Simulation summary

formula & space group & case & functional & remark & result \\
\hline
polar orthorhombic (Pca21) HfO2 with Ti on 6.25% of the cation sites & - & clamped to the polar phase's (111) plane at +1% biaxial strain, in its own lowest orientation, one quasi-random Hf30Ti2O64 cell & DFT-LDA & not checked against measurements & shortest edge of the pseudocubic cell 4.975 Å; middle edge of the pseudocubic cell 4.995 Å; longest edge of the pseudocubic cell 5.197 Å \\
clean (0001) facet of Ru & - & full inhibitor layer of acetylacetone (enol) (bound by Hacac → C5H7O2* + ½ H2), 1.57 nm² cell, 2.5 molecules per nm² & r2SCAN+rVV10 & - & mean length of the C-Ru bonds to the surface 2.25 Å; mean length of the O-Ru bonds to the surface 2.17 Å; mean Bader charge of a molecule's largest adsorbed fragment -0.73 e; change in the cell's dipole moment from the uninhibited surface (positive if its positive end points outward) 1.48 e Å \\
C & Fd$\bar{3}$m, cubic & Zn on a lattice site (Zn$_{\mathrm{C}}$), charge +1, 3 unpaired electrons, no free-carrier scattering, 1e20 defects/cm³ & HSE06 (partly with r2SCAN force constants) + T-matrix and Boltzmann transport & the same calculation in r2SCAN missed its lab check on dopants that give free carriers; leaves out scattering by the defect's spin or reorientation; from a small supercell, whose images affect the defect strongly & mean phonon-defect scattering rate (4 THz) 2.3 ns⁻¹; mean phonon-defect scattering rate (6 THz) 130 ns⁻¹; mean phonon-defect scattering rate (8 THz) 180 ns⁻¹; mean phonon-defect scattering rate (12 THz) 49 ns⁻¹; mean phonon-defect scattering rate (16 THz) 91 ns⁻¹; mean phonon-defect scattering rate (24 THz) 110 ns⁻¹ \\
Si-O bond breaking by HF(aq) in SiO$_2$ modeled as a Si(OSiH$_3$)$_2$Cl-OSiH$_3$ cluster & - & 3 further explicit waters, etchant at 1 mol/L, associative path & LC-ωPBE-D3(BJ)/SMD//B3LYP-D4 & this method missed its lab check & Gibbs energy of the reactant complex relative to the separated reactants (25 °C) 33.0 kJ/mol; Gibbs energy of the first transition state relative to the separated reactants (Si-F forms and 2 H transfers, 25 °C) 56.6 kJ/mol; Gibbs energy of the first intermediate relative to the separated reactants (adduct, 25 °C) 37.3 kJ/mol; Gibbs energy of the second transition state relative to the separated reactants (H transfer, 25 °C) 46.8 kJ/mol; Gibbs energy of the third transition state relative to the separated reactants (Si-O breaks, 25 °C) 56.5 kJ/mol; Gibbs energy of the product complex relative to the separated reactants (25 °C) 40.9 kJ/mol \\
gaseous PEt⁺ & - & cation of: ethylphosphorus & ωB97M-V//ωB97X-D3(BJ) & - & ground-state spin multiplicity 2 \\
Ca-Ta codoped zincblende AlN with 33.3% and 16.7% of the cations replaced, respectively & - & stress-free, one quasi-random Al24Ca16Ta8N48 cell & DFT-LDA & not checked against measurements & energy relative to the wurtzite phase 76.0 meV per formula unit \\
amorphous Ga2O3 & - & Ga atom (bonded to 5 O; 3.82 Å from the defect) at an O vacancy (charge +2; the missing O was bonded to 3 Ga; nearest metals Ga at 2.4 Å, Ga at 2.5 Å, Ga at 2.6 Å, Ga at 3.5 Å and Ga at 3.5 Å) & LAK on r2SCAN geometries & such values missed their lab check; a learned potential made the glass; includes a lasting rearrangement of the glass & quadrupole coupling C_Q of ⁷¹Ga -15.0 MHz \\
TiSi$_2$ & Fddd, orthorhombic & C54 structure, axes b < a < c, in tension along [010], other stresses relaxed & r2SCAN meta-GGA & - & transverse strain (along [100], at 1% tensile strain) -0.1 %; transverse strain (along [100], at 2.5% tensile strain) -0.1 %; transverse strain (along [100], at 5% tensile strain) -0.2 %; transverse strain (along [100], at 7.5% tensile strain) -0.1 %; transverse strain (along [100], at 10% tensile strain) 0.0 %; transverse strain (along [100], at 12.5% tensile strain) 0.0 % \\
chlorine-passivated Si(100)-2×1 surface with one chlorine atom on each dimer atom & - & etch step (*Si)2(*SiCl)SiCl + HF(g) → (*Si)2(*SiCl)SiF + HCl(g) (HF replacing Cl), 1.18 nm² cell & HSE06-D3(BJ)//r2SCAN+rVV10 & its k-points omit Γ, so the gap may be too wide & calculated gap of the thin slab with its surface states (before the step) 1.95 eV; highest occupied level of the slab (before the step, relative to vacuum) -6.55 eV; lowest unoccupied level of the slab (before the step, relative to vacuum) -4.60 eV; calculated gap of the thin slab with its surface states (at the transition state) 1.94 eV; calculated gap of the thin slab with its surface states (after the step, with any gaseous product gone) 1.95 eV; highest occupied level of the slab (after the step, with any gaseous product gone, relative to vacuum) -6.61 eV \\
the gas-phase reaction Se(NEt2)2 + NH3 → Se(NH2)(NEt2) + HNEt2 & - & - & transition-state theory on ωB97M-V & not checked against measurements; the barrier from the reactants' complex may be much higher & log10 of the rate per molecule in s⁻¹ under 100 Pa of the co-reactant (200 °C) -13.7; log10 of the rate per molecule in s⁻¹ under 100 Pa of the co-reactant (300 °C) -11.0; log10 of the rate per molecule in s⁻¹ under 100 Pa of the co-reactant (400 °C) -9.0 \\
Ga in place of one Mo atom in the top plane of the Mo(111) surface & - & - & r2SCAN+rVV10 on rescaled rev-vdW-DF2 geometries & the same calculation in rev-vdW-DF2 missed its lab check on pure metals & substitution energy (Ga taken from gaseous GaH3 minus 3/2 H2, Mo returned to solid Mo) -3.05 eV; segregation energy (from the like site 5.2 Å deep, negative if this site is favored) -1.79 eV \\
InCl$_2$(OH$_2$)⁻ formation by electron attachment to gas-phase InCl$_3$(OH$_2$) with loss of a neutral chlorine atom & - & - & r2SCAN-D4//ωB97X-D3(BJ) & not checked against measurements & thermochemical threshold energy at 0 K 0.70 eV \\
reconstructed, F-bearing fluorinated monoclinic ZrO$_2$($\bar{1}$11) surface with 3.0 HF adsorbed per nm² & - & removal of one surface atom as ZrF4(g), 1.33 nm² cell & r2SCAN+rVV10 & not checked against measurements; a rebuilt layer, which a real surface needn't reach; an upper bound & removal energy (at the easiest site found, with any ligands taken from the surface) 2.44 eV \\
gaseous InBr3(CO)⁺ & - & doublet, cation of: tribromo(carbonyl)indium & ωB97X-D3(BJ) & - & zero-point energy 0.255 eV; lowest harmonic wavenumber 41 cm-1; highest harmonic wavenumber 2353 cm-1 \\
HCOOH adsorbed on α-cristobalite SiO2(101) with 2.4 OSiMe3 and 2.4 OH per nm² & - & coverage 0.61 per nm², intact & r2SCAN+rVV10 & distant slab atoms move, so it may depend on the cell's size; one of several forms of this termination; at best metastable, as a reacted form is lower in r2SCAN+rVV10 & net Bader charge on the adsorbate -0.02 e; vacuum level shift on adsorption -0.08 eV \\
ordered Hf$_{0.5}$Zr$_{0.5}$O$_2$ & Pc, monoclinic & substitutional Fe impurity at the Hf site (Fe$_{\mathrm{Hf}}$), polar orthorhombic phase, Hf and Zr in alternate (001) planes, charge +2, spin 2, about C1 symmetry, nucleus: Zr with 7 O at 2.01 to 2.35 Å, 3.28 Å from the atom with the most spin & DD-PBE0 on HSE06 geometries & hardly checked against measurements for such a metal; a lower, rearranged state exists; the ground state is unsure; the isotropic part is numerically unsure by about 3 MHz; the isotropic part lacks core polarization & isotropic ⁹¹Zr hyperfine coupling a -3.81 MHz \\
gas-phase oxidative addition WCp2 + HCl → WHCp2Cl & - & - & ωB97M-V//ωB97X-D3(BJ) & - & Eckart tunneling factor at the highest transition state (100 °C, triplet path) 1; Eckart tunneling factor at the highest transition state (200 °C, triplet path) 1; Eckart tunneling factor at the highest transition state (300 °C, triplet path) 1; Eckart tunneling factor at the highest transition state (400 °C, triplet path) 1 \\
anatase TiO$_2$(001) ALD starting surface with 4.7 terminal hydroxyls (OH) per nm² & - & reaction O-H* + SiCl4 → O-SiCl3* + HCl (first ligand exchange), 1.28 nm² cell & r2SCAN+rVV10 & - & zero-point correction to the reaction energy (from the separated reactants to the separated products) -0.09 eV \\
free-standing α-Al$_2$O$_3$(10$\bar{1}$0) thin film (corundum, R$\bar{3}$c, 12 cation layers) & - & indexed on a 4.8 × 4.8 × 13.0 Å cell, with 2 × (O replaced by 2 F) on each face per 62 Å² cell & r2SCAN+rVV10 & not checked against measurements & mean bond length in cation layer 1 (counted from the face with the higher vacuum level) 1.773 Å; mean bond length in cation layer 2 (counted from the face with the higher vacuum level) 1.866 Å; mean bond length in cation layer 3 (counted from the face with the higher vacuum level) 1.894 Å; mean bond length in cation layer 4 (counted from the face with the higher vacuum level) 1.897 Å; mean bond length in cation layer 5 (counted from the face with the higher vacuum level) 1.898 Å; mean bond length in cation layer 6 (counted from the face with the higher vacuum level) 1.899 Å \\
amorphous indium gallium zinc oxide with an atomic ratio of In:Ga:Zn = 2:1:3 & - & O atom (bonded to 1 In and 3 Zn at 1.95 to 2.27 Å), defect-free, quenched sample 1 & HSE06 on r2SCAN geometries & such values missed their lab check; a learned potential made the glass & quadrupole coupling C_Q of ¹⁷O 5.18 MHz \\
elementary step C$_2$H$_5$* → C$_2$H$_4$* + H* on the Ni-terminated (100) surface of δ-Ni$_2$Si (axes b < a < c) & - & - & rev-vdW-DF2 & this method missed its lab check & activation barrier from the adsorbed reactant 0.24 eV \\
Pt & Fm$\bar{3}$m, cubic & Te on Pt's site at the top of the slip by 1/6[11-2] on (111) & RPBE on r2SCAN geometries & not checked against measurements & segregation energy (on the site nearest the fault plane, negative if bound) -0.286 eV \\
isolated neutral Cr–Br atom pair & - & lowest electronic state found, head-on collision, by centre-of-mass energy & scalar-relativistic LDA & not checked against measurements & distance of closest approach (at 1 eV) 1.702 Å; distance of closest approach (at 3 eV) 1.638 Å; distance of closest approach (at 10 eV) 1.491 Å; distance of closest approach (at 30 eV) 1.285 Å; distance of closest approach (at 100 eV) 1.023 Å; distance of closest approach (at 300 eV) 0.793 Å \\
a free-standing (100) film of 6 cation layers cut from antipolar orthorhombic (Pbca) HfO2 & - & indexed on a 10.0 × 5.2 × 5.0 Å cell, in-plane lattice relaxed, with areas as cut, bare & r2SCAN+rVV10 & this method missed its lab check & change from the bulk in the spacing between cation layers 1 and 2 (counted from the surface, mean of both faces) -2.5 %; change from the bulk in the spacing between cation layers 2 and 3 (counted from the surface, mean of both faces) 0.0 %; change from the bulk in the spacing between cation layers 3 and 4 (counted from the surface, mean of both faces) -0.4 % \\
clean Cu(100) single-crystal surface & - & ordered monolayer of the thiol C6H6S (R-SH → RS* + ½ H2, R = phenyl), 4.51 molecules per nm², 2 per cell & optB88-vdW on rev-vdW-DF2 geometries & not checked against measurements; without the metal adatoms that real thiolates bind & reaction energy per molecule (from the uncoated surface and the gas, negative if favourable) -1.83 eV \\
CHCHC* dissociation into CHC* and CH* on N-precovered Rh(111) (4.0 N/nm²) & - & 1.01 nm² cell & harmonic transition-state theory on rev-vdW-DF2 & this method missed its lab check on clean surfaces' barriers & log10 of the forward rate constant in s⁻¹ (200 °C) 1.1; log10 of the forward rate constant in s⁻¹ (300 °C) 3.2; log10 of the forward rate constant in s⁻¹ (400 °C) 4.8; log10 of the backward rate constant in s⁻¹ (300 °C, per site at unit coverages) 4.5 \\
an adlayer of CH on Mo/Si-terminated tetragonal MoSi2(110) & - & 1.25 nm² cell & RPBE//rev-vdW-DF2 & not checked against measurements; the surface itself rearranges; may be far too high, as forms that rebuild the surface were set aside & mean formation energy per adsorbate (9.6 per nm², against CH4(g) and H2(g)) 2.05 eV \\
an O vacancy in amorphous In-Ga-Zn oxide (In:Ga:Zn = 2:1:2) & - & 161-atom sample no. 1, Fermi level at the conduction band minimum, against ½O2 & HSE06 hybrid DFT & a learned potential made the glass; not checked against measurements; corrected for the glass's own relaxation & lowest formation energy plus long-range migration barrier (charge +2) 2.89 eV \\
Ta(CH$_3$O)$_2$N on N-terminated ε-TaN(10$\bar{1}$1) & - & - & r2SCAN+rVV10//rev-vdW-DF2 & the same calculation in rev-vdW-DF2 missed its lab check & formation energy (against Ta(s), CH4(g), H2O(g), NH3(g) and H2(g)) -3.06 eV \\
gaseous WBr4 & - & - & PBE0-D3(BJ) & - & W-Br distance (centre to ligand) 2.379 Å; intrinsic atomic orbital charge on the central W 0.96 e; Bader charge on the central W 1.73 e \\
N_Al defect 4.9 Å beneath the Al/Sc-terminated (111) surface of Al$_3$Sc & - & N relaxes off the site & rev-vdW-DF2 & this method missed its lab check on pure metals & substitution energy (N taken from gaseous NH3 minus 3/2 H2, Al returned to solid Al) 0.78 eV \\
gaseous AlBr2⁺ & - & singlet, cation of: aluminium dibromide & ωB97X-D3(BJ) & - & zero-point energy 0.074 eV \\